Calculated properties

When MgIr₄ [I4/m] is calculated with r2SCAN+rVV10, the density of states within about 0.2 eV of the Fermi energy is 0.605 states/eV per atom.

When As substituting for S (site 2 of 3) in BeZn5S3Se3 [Cm] (1 in 9) is calculated with hybrid DFT (HSE06), the calculated largest eigenvalue gap in the neighborhood of the Fermi level is 1.868 eV, the calculated electronic gap between occupied and empty levels is 0.633 eV, the M_tot per cell is 1 μB and the maximum atom-resolved spin moment is 0.281 μB.

We ran MACE-MPA-0 (machine-learned potential) on LaY3Sn4 [Cm] and found that its volume per atom is 28.9 Å³/atom.

We ran DFT (r2SCAN) on SrY₂Ni₄Ga₂ [C2/m] and found that its ΔEf is -0.48 eV/atom.

When W(Si) in Mn5Si3-type Nb₅Si₃ (8.33% W doping) is calculated with DFT (PBEsol) (remark: doubtful: the cell may not be fully relaxed), the density of states within about 0.4 eV of the Fermi energy is 0.725 states/eV per atom.

When the (11-20) surface of Rb2KAs [P63/mmc] (14.6 Å film) is calculated with hybrid DFT (HSE06), the calculated minimum direct energy gap is 0.263 eV.

When Si3CGe2 [P3m1] is calculated with rev-vdW-DF2, the density of states within about 0.2 eV of the Fermi energy is 0.121 states/eV per atom.

We ran DFT (r2SCAN) on SrRhGa [P4/nmm] and found that its ΔEf is -0.70 eV/atom.

We ran DFT (PBEsol) on As(Sn) in SnSi₇ [I4̄2m] (site fraction 1/4) and found that its energy of substitution is 0.04 eV.

We ran DFT (r2SCAN) on Nb(Zr) in cubic ZrAl₃ (site fraction 1/8) and found that its density of states within about 0.4 eV of the Fermi energy is 0.428 states/eV per atom.

We ran hybrid DFT (HSE06) on a neutral Ca vacancy (next to 12 Au and 4 Sn) in Ca3Au8Sn3 [P-1] (28-atom cell, from the pure elements) (remark: doubtful: it includes the strain energy of another functional's geometry) and found that its defect formation energy is 2.97 eV.

We ran DFT (PBEsol) on a neutral C vacancy (site 2 of 2) in Zr5C4N [Immm] (30-atom cell, from the pure elements) and found that its defect formation energy is 1.17 eV.

We ran DFT (r2SCAN) on Ba(K) in K₂H₆SnO₆ [R3̄] (site fraction 1/8) (remark: doubtful) and found that its lattice parameter c is 12.92 Å.

When P(N) in Hf₄BN₂ [Cmcm] (site fraction 1/12) is calculated with DFT (r2SCAN), the density of states within about 0.4 eV of the Fermi energy is 0.347 states/eV per atom.

When P(Sb) (site 1 of 3) in Ca₂TiPd₃Sb₄ [C222] (site fraction 1/12) is calculated with AM05 (remark: doubtful: it includes the strain energy of another functional's geometry), the energy of substitution is 0.01 eV.

We ran DFT (PBEsol) on a Sr₃MgIn₂(110) slab [P4/mmm] (8.6 Å thick film) and found that its work function Φ is 3.13 eV.